Simulation summary

- CdSbS<sub>2</sub>Cl in Pnma, no. 62, Fe incorporated on the Sb sublattice: r²SCAN with HSE06 band edges (remark: further charges may be stable) emission width at 300 K (hole capture at charge -1) 0.34 eV
- orthorhombic SrZrO<sub>3</sub> in Pnma, no. 62, vacancy on the O sublattice, Wyckoff 4c, x = 0.48, y = 0.25, z = 0.57: r²SCAN with HSE06 band edges (remark: further charges may be stable) emission width at 300 K (hole capture at charge +1) 0.64 eV
- AlPS4 in P-42c, As on S's site: r²SCAN+rVV10 with HSE06 band edges emission width at 300 K (hole capture at charge -1) 0.36 eV
- B1 CaS, vacancy on the Ca sublattice: r²SCAN with HSE06 band edges emission width at 300 K (electron capture at charge -1) 0.42 eV
- LiGaW<sub>2</sub>O<sub>8</sub> in P2/c, no. 13, H interstitial: r²SCAN with HSE06 band edges (remark: further charges may be stable) emission width at 300 K (hole capture at charge 0) 0.70 eV
- ordered Hf<sub>0.5</sub>Zr<sub>0.5</sub>O<sub>2</sub> in Cmmm, no. 65, W incorporated on the Zr sublattice: HSE06 hybrid DFT emission width at 300 K (hole capture at charge +1) 0.74 eV
- sinoite (Si<sub>2</sub>ON<sub>2</sub>), Mo incorporated on the Si sublattice: HSE06 hybrid DFT emission width at 300 K (electron capture at charge +1) 0.76 eV
- α-GaF<sub>3</sub>, S incorporated on the F sublattice: r²SCAN with HSE06 band edges (remark: further charges may be stable) emission width at 300 K (hole capture at charge -1) 0.73 eV